Calculated properties

| formula | case | method | bond length of the newly formed Cl–Hf bond in the product state [Å] |
|---|---|---|---|
| (100) facet of HfF4 | ligand transfer F* + AlCl(CH3)2 → Cl* + AlF(CH3)2, which hands Cl to a top Hf atom (originally bonded to 6 F; already with 1 Cl in place of as many F), 1.52 nm² cell | r²SCAN+rVV10 | 2.63 |